Calculated properties

DFT-HSE06 predicts that LuYCaO4 [No. 36] (remark: doubtful: it includes the strain energy of another functional's geometry) has an energy of mixing from CaLu2O4 and CaY2O4 in the Cmcm structure of 0.236 meV/atom.